[HSE06] germanium disulfide (GeS2) (I-42d), Bi_{S} defect, sublattice concentration 1/20: cell length a = 5.760 angstrom, unit-cell edge length c = 9.179 angstrom, average nearest-neighbor distance at the 2-coordinate dopant site = 2.714 angstrom, per-atom volume change ΔV/V0 = 2.796 %
[r2SCAN] Nb3Co8Al (P3m1): cell length a = 4.762 angstrom, unit-cell edge length c = 7.806 angstrom
[HSE06] HfTiNbSn (P4mm), (110) surface, 4.9 Å film: calculated electronic band gap = 0.00 eV
[HSE06] CaGaIr2Si (P4/nmm): calculated electronic band gap = 0.00 eV